DFT results

N(CH3)2-covered Si-terminated C49-TiSi2(021) surface (cell axes a < c < b), 1.36 nm² cell
functional: r2SCAN+rVV10//rev-vdW-DF2
remark: not checked against measurements
mean formation energy per adsorbate (0.7 per nm², against CH4(g), NH3(g) and H2(g)): 0.82 eV
mean formation energy per adsorbate (1.5 per nm², against CH4(g), NH3(g) and H2(g)): 0.85 eV
mean formation energy per adsorbate (2.2 per nm², against CH4(g), NH3(g) and H2(g)): 1.05 eV
mean formation energy per adsorbate (2.9 per nm², against CH4(g), NH3(g) and H2(g)): 1.16 eV
mean formation energy per adsorbate (3.7 per nm², against CH4(g), NH3(g) and H2(g)): 1.26 eV
mean formation energy per adsorbate (4.4 per nm², against CH4(g), NH3(g) and H2(g)): 1.35 eV

ethylcyclopentadienyl adsorbates on ruthenium (10-11), 1.59 nm² cell
functional: r2SCAN+rVV10//rev-vdW-DF2
remark: not checked against measurements; a forced packing, past saturation
mean formation energy per adsorbate (4.4 per nm², against CH4(g) and H2(g)): 7.12 eV

layer of NH adsorbed on the silicon-terminated (10-11) face of hexagonal-phase MoSi2, 1.07 nm² cell
functional: optB88-vdW//rev-vdW-DF2
remark: not checked against measurements
mean formation energy per adsorbate (0.9 per nm², against NH3(g) and H2(g)): -0.73 eV
mean formation energy per adsorbate (5.6 per nm², against NH3(g) and H2(g)): -0.73 eV
mean formation energy per adsorbate (7.5 per nm², against NH3(g) and H2(g)): -0.72 eV
mean formation energy per adsorbate (9.4 per nm², against NH3(g) and H2(g)): -0.70 eV
mean formation energy per adsorbate (11.2 per nm², against NH3(g) and H2(g)): -0.63 eV

SiH-covered Mo(110), 1.12 nm² cell
functional: RPBE//rev-vdW-DF2
mean formation energy per adsorbate (14.3 per nm², against SiH4(g) and H2(g)): -0.64 eV

an adlayer of NH2 on Co/Si-terminated CoSi2(110), 1.21 nm² cell
functional: RPBE//rev-vdW-DF2
remark: not checked against measurements
mean formation energy per adsorbate (13.2 per nm², against NH3(g) and H2(g)): 0.31 eV

acac/Ir(211), 1.82 nm² cell, acac: acetylacetonate
functional: r2SCAN+rVV10//rev-vdW-DF2
remark: not checked against measurements; lies above a mixture of thinner and denser layers in rev-vdW-DF2
mean formation energy per adsorbate (3.3 per nm², against CH4(g), H2O(g) and H2(g)): 4.59 eV